According to DFT (PBEsol), the band of the bend of OH bonded to Si (the higher in wavenumber of 2 such; one mode per cell) at the reacting site after the step Hf-O-H* + InMe3 → Hf-O-InMe2* + CH4 (earlier: HfCl4 binds at O-H and loses Cl as HCl, then H2O replaces the grafted group's Cl with OH, releasing HCl (three times)) on α-cristobalite SiO2(101) with 4.9 single silanols per nm² (1.6 nm² cell) (remark: not checked against measurements; noisy force constants; the product may have lower forms) has an IR intensity per cell from the dynamic dipole normal to the surface of 97 km/mol.

At the RPBE level, Co at the coincidence interface of Ir(111) with bcc Ta(110) (1 solute per 0.77 nm², 6:5 surface unit cell match, twist angle 19.5°, Ta strain 0.8% and -1.3%) (remark: the same calculation in r2SCAN missed its lab check; an idealized interface, with no sites tried inside the Ta; the conductor would break within itself first) shows a Rice-Wang strengthening energy per solute atom (positive = strengthening, negative = embrittling), solute remaining on the Ta surface of 0.04 eV.

According to r2SCAN with a full core hole, an O atom (of a hydroxyl; neighbours In at 2.15 Å (which has 6 O), In at 2.16 Å (5 O); H at 1.005 Å; 1.01 Å from the defect) at interstitial H (charge +1; as a hydroxyl; nearest metals Zn at 2.2 Å, In at 2.5 Å, In at 2.7 Å, Zn at 2.8 Å and Zn at 2.9 Å) in amorphous In-Zn-O with In:Zn = 1:2 (broadening = 1 eV, energy calibrated to expt. ZnO peak) (remark: such values missed their lab check; a learned potential made the glass) has an oxygen K-edge XAS onset (0.25 Mb cross-section threshold) of 532.80 eV, a center of mass of the O K-edge XAS spectrum between 528 and 548 eV of 539.39 eV, an O K-edge NEXAFS peak position (1st of 3) of 535.9 eV, an O K-edge absorption peak energy (2nd of 3 peaks) of 539.1 eV and an O K-edge absorption peak energy (3rd of 3 peaks) of 546.9 eV.

According to r2SCAN with half a core hole, an O atom (neighbours Ga at 1.91 Å (which has 4 O), Ga at 1.92 Å (4 O), Ga at 1.95 Å (5 O); 1.63 Å from the defect) at an O vacancy (charge +2; the missing O was bonded to 2 Ga and 1 Zn; nearest metals Ga at 1.8 Å, Zn at 2.4 Å, Ga at 2.5 Å, Ga at 3.2 Å and Ga at 3.5 Å) in amorphous Ga-Zn-O with Ga:Zn = 5:1 (broadening = 1 eV, energy calibrated to expt. ZnO peak) (remark: not checked against measurements; a learned potential made the glass) has an O K-edge absorption cross section at the 1st of 3 peaks of 1.31 Mb, a X-ray absorption cross-section σ at the 2nd of 3 O K-edge peaks of 0.99 Mb and an oxygen K-edge X-ray absorption cross section at peak 3 of 3 of 0.84 Mb.